Task: estimate the r²SCAN on r²SCAN+rVV10 geometries result for a C atom (in C5H7O2; bonded to O and 2 C; one of 2 alike) of reacted acetylacetone (enol) (split into C5H7O2 (on Ga) and H (on O)) on hydroxyl-terminated beta-Ga2O3 (010) surface carrying 5.8 OH/nm² at terminal sites and 5.8 OH/nm² at bridging sites (adsorbate coverage of 0.73 per nm²) (remark: other products may be lower).
Answer: Bader charge of C (ground state) 0.84 e, Bader charge of C (with the core hole, counting its charge) -0.36 e, adsorbate's gain of Bader electrons with the core hole (which overstates the charge transfer) 0.19 and range of the initial-state C 1s shifts over the like atoms (highest less lowest) 0.07 eV

Q: What does PBEsol on r²SCAN geometries give for Mg impurity in zirconium nitride (ZrN) [Fm-3m] (chemical potentials bounded by the elemental phases or spontaneous vacancy formation, competing compounds not considered) (remark: the same calculation in r2SCAN missed its lab check)?
A: The equilibrium activation energy of diffusion by Zr vacancies, from its most stable site (Zr-rich) is 7.19 eV and the equilibrium activation energy of diffusion by Zr vacancies, from its most stable site (N-rich) is 4.22 eV.

Task: estimate the HSE06 result for interstitial F next to an O-for-F substitution in α-CaF2 (lowest-energy configuration for each charge state) (remark: not checked against measurements).
Answer: relaxation volume (charge -1, Fermi level at the valence band top) 11.1 Å³ and relaxation volume (charge -1, Fermi level at the conduction band bottom) -1.0 Å³

Task: estimate the HSE06 result for an interstitial Si atom in Al8SbAs7 [F-43m] (chemically ordered alloy) (remark: a lower state may be missing; a further charge may be stable; this method missed its lab check).
Answer: highest stable charge 2 e and lowest stable charge 0.00 e

Q: What does r²SCAN give for an O atom (neighbours In at 2.03 Å (which has 4 O), Zn at 2.07 Å (5 O), In at 2.08 Å (5 O); 2.81 Å from the defect) at an O vacancy (charge 0; the missing O was bonded to 4 In; nearest metals In at 2.0 Å, In at 2.1 Å, In at 2.5 Å, In at 2.7 Å and Ga at 3.4 Å) in amorphous In-Ga-Zn oxide (In:Ga:Zn = 4:1:1) (remark: not checked against measurements; a learned potential made the glass; with the core hole its sign may differ)?
A: The initial-state O 1s binding-energy shift (relative to its element's mean in the defect-free film) is 0.26 eV and the initial-state O 1s binding-energy shift (relative to the same atom without the defect) is 0.63 eV.

Q: What does HSE06 give for a C dangling bond (backed by three Si, a C adatom over a second-layer C) with added SH near the interface of SiO2 on the polar faces of 4H-SiC (0.4 Å from interface 1 on the amorphous SiO2 side, Si-face (0001) 4H-SiC/SiO2 interface) (remark: one site in one model; a lower structure may be missing; the passivant also bonds to other atoms; the defect moves or rebonds away from this site; this method missed its lab check)?
A: The transition level above valence band of 4H-SiC (+2/+1) is 0.81 eV.

Task: estimate the HSE06-D3(BJ)//r²SCAN+rVV10 with a CCSD(T) cluster correction result for the reaction O-H* + BCl3 + NH3 → O-BCl2* + NH3·HCl (first ligand exchange) on (101) face of α-cristobalite (SiO2) bearing 4.9 single silanols (≡Si–OH) per square nanometre (periodic cell with a 1.63 nm² cross section) (remark: r2SCAN+rVV10 missed its lab check on barriers; a higher saddle may lie on the way; the saddle covers only a later part of the step; the saddle covers only part of the step).
Answer: reverse barrier (from the adsorbed products) 0.01 eV

Q: What does ωB97M(2) with measured sublimation enthalpies give for the reaction Cu(hfac)2(g) + 5 H2(g) + 8 O2(g) → Cu(s) + 10 CO2(g) + 12 HF(g) (hfac: hexafluoroacetylacetonate) (remark: the same calculation in ωB97M-V missed its lab check)?
A: The reaction enthalpy at 298 K is -41.54 eV.